At the r2SCAN+U level, monoclinic LiMnGaF$_{7}$ (space group Cc) (element: Li) shows an E$_{hull}$ after complete Li extraction of 98 meV per atom.
According to r2SCAN+U, Li2Mn3F12 (space group R-3) (element: Li) has an E$_{hull}$ after complete Li extraction of 20 meV per atom.